First-principles data

## *CH3C(O)O + *O → *CH2C(O)O + *OH on Ru(10-11)
r²SCAN+rVV10//rev-vdW-DF2 results
remark: not checked against measurements
surface reaction energy ΔE, each adsorbate in its own cell: 0.27 eV